DFT results

We ran DFT (r2SCAN) on B33 AlZr and found that its volume is 19.6 Å³/atom.
When B20 GeRu (-1% uniaxial deformation along [001]) is calculated with PET-OMat-S (machine-learned potential), the volume is 14.6 Å³/atom.